Computed values

NaRhS2 (R-3m) was studied in PET-OMat-S (machine-learned potential), where its E_f equals -0.76 eV atom⁻¹.
Within DFT-HSE06, Ta2CrMn (Fm-3m) is found to have an E_f of 0.43 eV atom⁻¹.
W2MnTe4Se2 (P3m1) was studied in DFT (LDA) (remark: not the ground state; doubtful: it includes the strain energy of another functional's geometry), where its E_f equals -0.11 eV atom⁻¹.
Within DFT-HSE06, KGeP (R3m) (remark: doubtful: it includes the strain energy of another functional's geometry) is found to have an E_f of -0.32 eV atom⁻¹.